Relaxed structures from a DFT study of F on C's site at the Si core of the Frank partial of vacancy type in SiC (P63mc)

They can include metastable forms and reference structures, such as a clean host or a free molecule. Learned potentials proposed many of the starting structures, and made any amorphous part.

The defect in the dipole's cell (C359FSi360, charge +1), relaxed in r2SCAN:
720
Lattice="15.9459 -19.0004 0.0069 16.0182 19.0004 0.1043 0 0 12.3107" pbc="T T T"
C 15.932 -9.075 0.033
Si 19.462 -8.443 0.05
C 21.245 -9.001 0.052
Si 24.795 -8.045 0.065
C 14.193 -6.489 0.051
C 19.477 -6.548 0.074
C 24.772 -6.117 0.09
Si 15.975 -5.932 0.069
Si 21.223 -5.886 0.065
C 16.029 -4.061 0.106
C 21.266 -4.01 0.107
C 10.709 -3.707 0.068
Si 17.785 -3.436 0.112
Si 12.546 -3.335 0.104
C 17.869 -1.566 0.148
Si 21.316 -0.887 0.149
C 8.989 2.866 0.121
Si 21.251 3.99 0.144
C 10.688 5.607 0.117
Si 7.116 5.742 0.068
C 21.277 5.849 0.105
C 16.01 5.931 0.123
Si 12.456 6.378 0.12
Si 17.771 6.573 0.115
C 7.124 7.656 0.067
C 12.463 8.26 0.097
C 17.768 8.464 0.09
Si 10.656 8.685 0.087
Si 15.992 9.08 0.091
C 10.653 10.579 0.066
C 12.691 -1.51 0.187
Si 10.979 -0.869 0.236
Si 16.125 -0.933 0.16
C 16.124 0.931 0.192
Si 14.387 1.552 0.207
Si 19.53 1.558 0.22
C 14.294 3.411 0.163
C 19.492 3.423 0.154
Si 10.733 3.746 0.155
Si 16.032 4.059 0.153
C 11.043 0.919 0.295
C 21.268 0.924 0.302
Si 9.223 1.024 0.4
Si 6.355 0.229 1.223
C 4.495 -0.357 1.345
C 25.201 0.436 1.339
C 7.999 -3.316 1.406
C 2.631 -2.901 1.443
Si 4.459 -2.306 1.417
Si 0.791 0.324 1.425
C 16.785 -16.752 1.469
C 18.617 -14.201 1.521
C 13.228 -14.043 1.501
Si 15.027 -13.493 1.514
Si 20.404 -13.523 1.549
C 15.039 -11.572 1.544
C 9.73 -11.099 1.519
Si 13.282 -10.824 1.537
C 7.944 -8.386 1.501
Si 11.51 -8.147 1.539
C 6.165 -5.673 1.476
Si 7.969 -5.223 1.462
Si 24.205 -1.167 1.518
C 30.897 -0.304 1.538
Si 27.172 0.455 1.483
C 6.35 2.286 1.48
Si 2.664 2.875 1.47
C 20.398 -11.59 1.576
Si 18.602 -11.002 1.563
C 18.593 -9.098 1.583
C 13.263 -8.931 1.556
C 23.914 -8.738 1.607
Si 16.822 -8.461 1.579
Si 22.094 -8.338 1.601
C 16.841 -6.569 1.605
C 22.085 -6.453 1.619
C 11.518 -6.265 1.557
Si 18.6 -5.942 1.616
Si 23.838 -5.92 1.628
Si 13.335 -5.832 1.592
C 18.649 -4.067 1.642
C 13.397 -3.983 1.639
Si 20.382 -3.395 1.647
Si 9.816 -3.01 1.61
C 29.135 -2.94 1.563
Si 26.011 -2.526 1.582
C 27.354 2.498 1.563
Si 29.179 3.014 1.576
Si 8.037 3.305 1.633
Si 23.882 3.8 1.574
C 8.028 5.22 1.62
C 23.933 5.645 1.587
Si 25.756 6.002 1.603
Si 9.776 6.096 1.648
Si 20.416 6.509 1.642
C 9.792 7.987 1.63
Si 7.978 8.365 1.608
C 15.121 8.425 1.634
C 20.417 8.39 1.621
Si 23.994 8.724 1.608
Si 13.329 8.944 1.632
Si 18.656 9.079 1.625
C 13.317 10.844 1.608
C 18.641 10.977 1.606
Si 11.514 11.307 1.603
Si 22.202 11.417 1.602
Si 16.859 11.636 1.604
C 11.494 13.22 1.59
C 16.842 13.557 1.582
Si 13.231 14.098 1.581
Si 18.64 14.175 1.575
Si 14.984 16.754 1.554
Si 15.177 -3.417 1.65
C 15.276 -1.554 1.698
C 20.477 -1.545 1.679
Si 13.547 -0.914 1.724
Si 18.712 -0.932 1.693
C 18.69 0.927 1.748
Si 16.952 1.565 1.731
C 11.68 3.323 1.706
C 16.896 3.439 1.695
C 22.096 3.355 1.687
Si 13.41 3.992 1.697
Si 18.641 4.058 1.69
C 13.371 5.844 1.663
C 18.641 5.931 1.657
Si 15.126 6.538 1.658
F 23.615 -4.086 1.801
C 9.951 -1.179 1.804
C 13.568 0.928 1.757
Si 11.827 1.508 1.808
Si 22.169 1.513 1.883
C 8.765 -0.068 2.047
C 7.283 -0.558 2.611
Si 24.463 1.269 2.842
Si 7.181 -2.51 2.9
Si 3.568 0.305 2.917
C 14.045 -16.687 3.004
Si 15.875 -16.097 3.013
C 15.914 -14.172 3.048
Si 12.38 -13.3 3.045
Si 8.845 -7.848 3.04
C 8.832 -5.948 3.019
Si 5.313 -4.946 3.007
C 5.347 -3.003 2.967
C 1.723 -0.324 2.954
C 3.588 2.238 3
Si 5.404 2.905 3.028
Si 17.711 -13.559 3.063
C 17.715 -11.638 3.095
C 12.382 -11.385 3.071
Si 15.938 -10.973 3.088
Si 21.258 -10.897 3.126
Si 10.635 -10.569 3.061
C 15.932 -9.075 3.11
C 21.243 -9.003 3.137
C 10.598 -8.677 3.071
Si 14.173 -8.368 3.102
Si 19.46 -8.445 3.131
C 14.193 -6.489 3.129
C 24.787 -6.16 3.143
Si 15.975 -5.932 3.147
Si 10.659 -5.571 3.095
Si 26.53 -5.259 3.132
C 10.709 -3.707 3.145
Si 28.165 -2.302 3.077
C 23.145 -1.482 3.084
C 28.091 -0.253 3.06
Si 29.973 0.365 3.082
C 24.699 3.088 3.089
Si 26.545 3.317 3.106
C 5.382 4.872 3.081
C 26.6 5.244 3.138
Si 7.116 5.742 3.146
Si 23.076 6.33 3.138
C 7.123 7.655 3.145
C 23.076 8.204 3.145
C 10.661 10.568 3.146
C 21.303 10.847 3.143
C 15.974 10.982 3.146
Si 14.176 11.556 3.144
Si 19.538 11.588 3.141
C 14.149 13.495 3.124
C 19.529 13.507 3.119
Si 15.932 14.192 3.118
C 15.911 16.119 3.097
Si 17.733 16.752 3.085
Si 24.802 -8.062 3.157
C 19.469 -6.552 3.154
Si 21.21 -5.887 3.174
C 16.029 -4.061 3.182
C 21.239 -4.015 3.178
Si 17.785 -3.437 3.189
C 26.503 -3.371 3.155
Si 12.546 -3.335 3.182
C 17.869 -1.566 3.228
Si 16.125 -0.933 3.239
Si 21.336 -0.909 3.22
C 8.989 2.865 3.198
C 14.294 3.411 3.24
C 19.494 3.419 3.231
Si 10.733 3.745 3.232
Si 21.251 3.989 3.221
Si 16.032 4.058 3.23
C 10.688 5.607 3.194
C 21.277 5.849 3.182
C 16.01 5.931 3.2
Si 12.458 6.375 3.197
Si 17.771 6.573 3.192
C 12.466 8.256 3.175
C 17.768 8.464 3.168
Si 10.661 8.679 3.167
Si 21.321 8.957 3.155
Si 15.992 9.08 3.168
Si 22.902 -3.293 3.308
C 12.691 -1.51 3.265
Si 10.98 -0.869 3.314
C 16.124 0.93 3.271
Si 14.387 1.552 3.286
Si 19.532 1.551 3.297
C 11.044 0.919 3.373
C 21.268 0.907 3.376
Si 9.223 1.024 3.477
Si 6.355 0.229 4.301
C 4.495 -0.357 4.422
C 25.266 0.453 4.419
C 16.785 -16.752 4.547
Si 7.969 -5.223 4.54
C 7.999 -3.316 4.484
C 2.632 -2.901 4.521
Si 4.459 -2.306 4.495
Si 0.795 0.323 4.503
Si 2.664 2.876 4.547
C 18.617 -14.201 4.599
C 13.232 -14.038 4.579
Si 15.03 -13.49 4.591
Si 20.404 -13.523 4.628
C 15.04 -11.57 4.622
C 9.73 -11.099 4.596
Si 18.602 -11.002 4.642
Si 13.283 -10.824 4.614
C 13.263 -8.931 4.633
C 7.944 -8.386 4.579
Si 11.51 -8.147 4.617
C 11.518 -6.264 4.635
C 6.165 -5.673 4.553
C 29.121 -2.925 4.639
Si 24.244 -1.104 4.607
C 30.906 -0.304 4.618
Si 27.208 0.535 4.56
C 6.35 2.286 4.558
C 27.365 2.521 4.642
Si 23.88 3.8 4.649
Si 14.982 16.759 4.632
C 20.398 -11.591 4.656
C 18.593 -9.099 4.663
C 23.921 -8.749 4.685
Si 16.821 -8.462 4.657
Si 22.111 -8.32 4.681
C 16.838 -6.57 4.684
C 22.109 -6.446 4.695
Si 18.596 -5.944 4.698
Si 13.335 -5.832 4.67
Si 23.855 -5.736 4.701
C 18.636 -4.07 4.722
C 13.397 -3.983 4.716
C 23.85 -3.913 4.691
Si 15.177 -3.418 4.728
Si 20.37 -3.406 4.74
Si 9.816 -3.01 4.688
Si 25.512 -2.982 4.663
Si 29.189 3.025 4.652
Si 8.037 3.305 4.711
C 8.029 5.219 4.697
C 23.933 5.646 4.665
C 13.372 5.842 4.74
C 18.641 5.931 4.734
Si 25.755 6.003 4.679
Si 9.777 6.094 4.726
Si 15.126 6.537 4.736
Si 20.416 6.509 4.719
C 9.795 7.982 4.708
Si 7.981 8.365 4.688
C 15.123 8.423 4.712
C 20.417 8.39 4.698
Si 23.994 8.725 4.686
Si 13.331 8.941 4.71
Si 18.656 9.078 4.702
C 13.32 10.84 4.686
C 18.641 10.976 4.683
Si 11.517 11.299 4.684
Si 22.201 11.417 4.679
Si 16.859 11.635 4.681
C 11.495 13.21 4.665
C 16.842 13.556 4.66
Si 13.223 14.099 4.655
Si 18.641 14.175 4.653
C 15.276 -1.554 4.776
C 20.487 -1.551 4.757
Si 13.547 -0.914 4.802
Si 18.723 -0.934 4.771
C 13.568 0.927 4.835
C 18.694 0.926 4.827
Si 16.955 1.564 4.809
C 11.68 3.322 4.784
C 16.896 3.439 4.772
C 22.095 3.354 4.763
Si 13.41 3.991 4.774
Si 18.642 4.056 4.767
C 9.951 -1.179 4.882
Si 11.827 1.507 4.886
Si 22.176 1.51 4.95
C 8.765 -0.068 5.125
C 7.283 -0.558 5.689
Si 24.487 1.278 5.909
C 5.348 -3.003 6.045
Si 7.181 -2.51 5.978
C 1.724 -0.324 6.032
Si 3.569 0.304 5.995
C 14.043 -16.692 6.082
Si 15.875 -16.099 6.091
C 15.913 -14.173 6.126
Si 17.711 -13.559 6.141
Si 12.382 -13.297 6.123
C 12.382 -11.383 6.149
Si 10.635 -10.568 6.138
C 10.599 -8.677 6.149
Si 8.845 -7.848 6.118
C 8.832 -5.948 6.096
Si 5.313 -4.946 6.085
C 28.068 -0.27 6.121
C 3.588 2.237 6.078
Si 5.404 2.905 6.106
C 17.715 -11.638 6.173
Si 15.938 -10.973 6.166
Si 21.261 -10.893 6.203
C 15.932 -9.075 6.189
C 21.248 -9 6.212
Si 14.173 -8.368 6.18
Si 19.466 -8.441 6.208
Si 24.803 -8.051 6.227
C 19.475 -6.55 6.23
C 14.192 -6.489 6.207
C 24.801 -6.178 6.221
Si 15.974 -5.932 6.226
Si 21.225 -5.874 6.239
Si 10.659 -5.571 6.173
Si 26.53 -5.267 6.21
C 10.709 -3.707 6.223
Si 22.986 -3.316 6.23
C 26.494 -3.338 6.201
Si 28.173 -2.326 6.171
C 23.155 -1.428 6.173
Si 29.97 0.355 6.151
C 24.702 3.094 6.167
Si 26.548 3.328 6.188
C 5.383 4.871 6.159
C 26.602 5.249 6.215
Si 7.116 5.742 6.224
Si 23.075 6.331 6.215
C 7.125 7.654 6.223
C 23.076 8.204 6.223
C 17.768 8.464 6.245
Si 10.662 8.677 6.244
Si 21.321 8.957 6.233
Si 15.992 9.079 6.246
C 10.664 10.561 6.223
C 21.303 10.847 6.221
C 15.974 10.982 6.224
Si 14.177 11.555 6.22
Si 19.538 11.588 6.218
C 14.146 13.496 6.199
C 19.529 13.507 6.197
Si 15.932 14.191 6.195
C 15.91 16.118 6.174
Si 17.733 16.751 6.162
C 16.027 -4.061 6.262
C 21.251 -4.006 6.253
Si 17.783 -3.438 6.27
Si 12.546 -3.336 6.26
C 17.872 -1.567 6.305
C 12.691 -1.51 6.343
Si 16.128 -0.933 6.316
Si 21.357 -0.91 6.302
C 16.125 0.93 6.348
C 8.989 2.865 6.276
C 14.294 3.411 6.318
C 19.494 3.42 6.309
Si 10.734 3.745 6.311
Si 21.251 3.989 6.298
Si 16.032 4.058 6.308
C 10.689 5.605 6.273
C 21.277 5.849 6.259
C 16.011 5.93 6.278
Si 12.459 6.374 6.275
Si 17.771 6.572 6.27
C 12.468 8.253 6.253
Si 10.98 -0.869 6.391
Si 14.388 1.551 6.363
Si 19.539 1.552 6.374
C 11.044 0.919 6.45
C 21.277 0.913 6.451
Si 9.223 1.024 6.555
Si 6.356 0.229 7.379
C 4.496 -0.357 7.5
C 25.265 0.462 7.5
C 16.784 -16.753 7.625
C 6.165 -5.673 7.631
Si 7.969 -5.223 7.617
C 7.999 -3.316 7.562
C 2.633 -2.901 7.598
Si 4.46 -2.306 7.572
Si 0.794 0.323 7.58
Si 27.197 0.532 7.634
C 6.35 2.286 7.636
Si 2.665 2.876 7.625
C 18.617 -14.201 7.676
C 13.233 -14.037 7.657
Si 15.031 -13.49 7.669
Si 20.404 -13.522 7.705
C 15.04 -11.57 7.699
C 20.399 -11.59 7.732
C 9.73 -11.097 7.674
Si 18.603 -11.001 7.719
Si 13.283 -10.823 7.693
C 18.594 -9.098 7.739
C 13.263 -8.93 7.711
Si 16.823 -8.46 7.734
C 7.944 -8.385 7.656
Si 11.51 -8.147 7.695
C 11.518 -6.264 7.713
Si 13.335 -5.832 7.748
C 23.854 -3.901 7.746
Si 25.508 -2.97 7.74
C 29.113 -2.932 7.719
Si 24.237 -1.096 7.68
C 30.899 -0.306 7.693
C 27.367 2.521 7.718
Si 29.19 3.026 7.73
Si 23.88 3.803 7.727
C 23.933 5.647 7.742
C 11.494 13.216 7.747
C 16.842 13.556 7.737
Si 13.223 14.093 7.736
Si 18.641 14.175 7.731
Si 14.98 16.756 7.708
C 23.923 -8.749 7.761
Si 22.116 -8.314 7.754
C 16.84 -6.569 7.761
C 22.116 -6.442 7.769
Si 18.6 -5.941 7.771
Si 23.866 -5.722 7.76
C 18.643 -4.067 7.799
C 13.396 -3.983 7.795
Si 15.177 -3.418 7.806
Si 20.386 -3.405 7.796
Si 9.816 -3.01 7.765
C 20.49 -1.548 7.834
Si 18.727 -0.934 7.846
Si 8.037 3.306 7.789
C 22.094 3.357 7.841
Si 18.642 4.057 7.844
C 8.029 5.219 7.776
C 13.372 5.842 7.819
C 18.641 5.931 7.812
Si 25.755 6.005 7.757
Si 9.777 6.095 7.803
Si 15.126 6.537 7.813
Si 20.416 6.509 7.797
C 9.796 7.981 7.785
Si 7.982 8.368 7.764
C 15.123 8.423 7.79
C 20.418 8.39 7.776
Si 23.993 8.725 7.763
Si 13.331 8.942 7.787
Si 18.656 9.078 7.78
C 13.319 10.842 7.764
C 18.641 10.976 7.761
Si 11.514 11.299 7.759
Si 22.201 11.417 7.757
Si 16.859 11.635 7.759
C 15.276 -1.554 7.853
Si 13.547 -0.914 7.88
C 13.568 0.927 7.912
C 18.696 0.926 7.903
Si 16.957 1.564 7.885
C 11.68 3.322 7.862
C 16.896 3.439 7.85
Si 13.41 3.99 7.852
C 9.951 -1.179 7.959
Si 11.827 1.507 7.964
Si 22.17 1.515 8.03
C 8.765 -0.068 8.203
C 7.284 -0.558 8.767
Si 24.483 1.283 8.984
C 5.348 -3.003 9.122
Si 7.181 -2.51 9.056
C 1.724 -0.324 9.109
Si 3.569 0.305 9.072
C 14.043 -16.691 9.16
Si 15.875 -16.099 9.169
C 15.913 -14.173 9.203
Si 17.711 -13.559 9.219
Si 12.382 -13.297 9.201
C 12.382 -11.383 9.227
Si 15.938 -10.972 9.244
Si 10.635 -10.568 9.217
C 10.598 -8.677 9.227
Si 8.845 -7.848 9.195
C 8.832 -5.948 9.174
Si 5.313 -4.946 9.162
C 28.065 -0.268 9.195
Si 29.969 0.357 9.23
C 3.588 2.238 9.155
Si 5.404 2.906 9.183
C 24.701 3.096 9.245
C 5.383 4.872 9.237
C 15.912 16.118 9.248
Si 17.734 16.751 9.238
C 17.715 -11.638 9.25
Si 21.261 -10.891 9.279
C 15.932 -9.075 9.266
C 21.248 -8.998 9.288
Si 14.173 -8.367 9.257
Si 19.467 -8.441 9.283
Si 24.802 -8.046 9.297
C 14.193 -6.489 9.284
C 19.477 -6.549 9.306
C 24.799 -6.171 9.303
Si 15.975 -5.932 9.302
Si 21.227 -5.873 9.303
Si 10.659 -5.571 9.251
Si 26.528 -5.262 9.294
C 16.029 -4.061 9.34
C 21.255 -4.003 9.325
C 10.709 -3.707 9.301
Si 17.786 -3.437 9.341
Si 12.546 -3.335 9.338
Si 22.989 -3.309 9.254
C 26.494 -3.33 9.277
Si 28.175 -2.324 9.256
C 23.155 -1.426 9.253
Si 26.548 3.327 9.267
C 26.602 5.248 9.292
Si 7.116 5.743 9.302
C 21.277 5.85 9.338
Si 23.075 6.331 9.293
Si 17.771 6.573 9.347
C 7.125 7.656 9.301
C 23.076 8.205 9.301
C 12.467 8.254 9.33
C 17.768 8.464 9.323
Si 10.661 8.68 9.32
Si 21.321 8.957 9.31
Si 15.992 9.08 9.324
C 10.663 10.564 9.3
C 21.303 10.847 9.298
C 15.974 10.982 9.302
Si 14.176 11.556 9.298
Si 19.538 11.588 9.296
C 14.147 13.495 9.279
C 19.529 13.507 9.274
Si 15.932 14.191 9.272
C 17.871 -1.566 9.381
C 12.691 -1.51 9.42
Si 16.127 -0.933 9.393
Si 21.356 -0.907 9.375
C 16.125 0.93 9.425
Si 14.388 1.552 9.441
C 8.989 2.865 9.354
C 14.294 3.411 9.396
C 19.493 3.421 9.387
Si 10.734 3.745 9.388
Si 21.25 3.991 9.376
Si 16.032 4.058 9.385
C 10.688 5.606 9.351
C 16.011 5.931 9.356
Si 12.458 6.375 9.353
Si 10.98 -0.869 9.469
C 11.043 0.919 9.528
C 21.273 0.914 9.531
Si 19.537 1.554 9.451
Si 9.223 1.024 9.633
Si 6.355 0.229 10.456
C 7.999 -3.316 10.639
Si 4.459 -2.306 10.65
C 4.495 -0.357 10.578
C 25.262 0.47 10.582
C 16.784 -16.752 10.703
C 13.233 -14.038 10.734
Si 15.03 -13.49 10.747
C 7.944 -8.386 10.734
C 6.165 -5.673 10.709
Si 7.969 -5.223 10.695
C 2.632 -2.901 10.676
Si 24.243 -1.082 10.744
Si 0.794 0.323 10.657
Si 27.205 0.538 10.714
C 6.35 2.286 10.714
Si 2.664 2.876 10.703
C 18.617 -14.2 10.754
Si 20.404 -13.523 10.782
C 15.04 -11.57 10.777
C 20.398 -11.59 10.808
C 9.73 -11.099 10.752
Si 18.603 -11.002 10.796
Si 13.283 -10.824 10.77
C 18.594 -9.098 10.815
C 13.263 -8.93 10.789
C 23.921 -8.738 10.84
Si 16.822 -8.461 10.811
Si 22.111 -8.315 10.828
Si 11.51 -8.147 10.772
C 16.84 -6.57 10.839
C 22.111 -6.44 10.844
C 11.518 -6.264 10.79
Si 18.6 -5.945 10.846
Si 13.335 -5.832 10.825
Si 23.852 -5.724 10.827
C 23.863 -3.9 10.806
Si 9.816 -3.01 10.843
Si 25.521 -2.963 10.821
C 29.129 -2.925 10.794
C 30.902 -0.304 10.769
C 27.367 2.522 10.794
Si 29.19 3.026 10.809
Si 23.881 3.803 10.806
C 23.933 5.648 10.82
Si 25.755 6.003 10.836
Si 7.981 8.371 10.842
Si 23.994 8.725 10.841
C 13.318 10.842 10.842
C 18.641 10.977 10.839
Si 11.514 11.305 10.834
Si 22.201 11.417 10.835
Si 16.859 11.635 10.837
C 11.491 13.217 10.828
C 16.842 13.557 10.815
Si 13.224 14.1 10.815
Si 18.641 14.175 10.808
Si 14.985 16.758 10.783
C 18.643 -4.07 10.88
C 13.397 -3.983 10.872
Si 15.177 -3.417 10.883
Si 20.374 -3.403 10.854
C 15.276 -1.554 10.93
C 20.484 -1.547 10.911
Si 18.718 -0.932 10.922
Si 8.038 3.306 10.867
C 11.68 3.323 10.939
C 16.896 3.439 10.928
C 22.095 3.356 10.919
Si 13.41 3.992 10.93
Si 18.641 4.058 10.921
C 8.029 5.22 10.853
C 13.371 5.844 10.897
C 18.641 5.932 10.89
Si 9.776 6.096 10.881
Si 15.126 6.538 10.891
Si 20.416 6.509 10.875
C 9.794 7.985 10.862
C 15.122 8.424 10.868
C 20.418 8.391 10.854
Si 13.33 8.943 10.864
Si 18.656 9.079 10.858
C 9.95 -1.178 11.037
Si 13.547 -0.914 10.957
C 13.568 0.927 10.989
C 18.694 0.928 10.981
Si 11.827 1.508 11.041
Si 16.954 1.565 10.963
Si 22.167 1.512 11.108
C 8.765 -0.068 11.28
C 7.283 -0.558 11.845
Si 22.865 -3.211 12.104
Si 7.181 -2.51 12.133
Si 24.468 1.285 12.07
C 14.043 -16.69 12.238
Si 15.874 -16.098 12.248
Si 5.313 -4.946 12.24
C 5.347 -3.003 12.2
C 1.722 -0.323 12.187
Si 3.568 0.305 12.15
C 3.588 2.238 12.233
C 15.913 -14.172 12.281
Si 17.711 -13.559 12.297
Si 12.381 -13.3 12.279
C 17.715 -11.638 12.328
C 12.382 -11.385 12.304
Si 15.938 -10.973 12.322
Si 10.635 -10.569 12.294
C 10.598 -8.677 12.304
Si 14.173 -8.368 12.335
Si 8.845 -7.848 12.273
C 8.832 -5.948 12.252
Si 10.659 -5.571 12.329
C 26.528 -3.351 12.314
Si 28.178 -2.307 12.341
C 23.119 -1.426 12.321
C 28.079 -0.267 12.256
Si 29.968 0.36 12.303
Si 5.404 2.905 12.261
C 24.701 3.096 12.32
Si 26.547 3.319 12.348
C 5.383 4.872 12.314
C 15.912 16.12 12.326
Si 17.733 16.752 12.316
Si 21.258 -10.896 12.355
Si 26.53 -5.241 12.376
C 26.601 5.245 12.371
Si 23.076 6.33 12.371
C 23.076 8.204 12.379
Si 21.321 8.957 12.388
C 21.303 10.847 12.376
C 15.973 10.983 12.38
Si 14.176 11.557 12.375
Si 19.538 11.588 12.374
C 14.148 13.495 12.354
C 19.529 13.507 12.352
Si 15.932 14.192 12.35
